DFT results

Compound & Functional & Remark & Result \\
\hline
NbRuSb(110) [F-43m]/AlSb(110) [F-43m] & r2SCAN+rVV10 & - & work of separation 2.25 J/m²; shortest distance across 2.66 Å; interface dipole 0.0720 eV \\
NiGe(001) [Pnma]/Cu2CdSnS4(001) [I-42m] & r2SCAN+rVV10 & this method failed a lab check: work of separation & work of separation 0.969 J/m² \\